We ran r2SCAN+rVV10 on the reaction Si-N + HCl → Si-Cl + H-N of one molecule with one Si-N bond in amorphous Si2N2O (at one 1.73 Å bond picked for a low transition state, with the attacked Si bonded to 1 O and 3 N, and the leaving N to 3 Si at angles of 93° and 156° to the bond) (remark: a learned potential made the glass) and found that its ΔZPE of the pre-reaction complex (vs. free molecule + bare glass) is 0.07 eV.
When the reaction In-O + NH3 → In-NH2 + H-O of one molecule with one In-O bond in glassy InGaZnO4 (for one 2.09 Å bond chosen for a low-energy transition state, attacked In bonded to 5 O, leaving O bonded to 1 Zn and 2 In at 93° and 132° to that bond) is calculated with r2SCAN+rVV10 (remark: a learned potential made the glass; other bonds change too; includes a lasting rearrangement of the glass), the ΔZPE of the pre-reaction complex (vs. free molecule + bare glass) is 0.16 eV and the change in zero-point energy on reaction (from the free molecule and the empty glass) is 0.12 eV.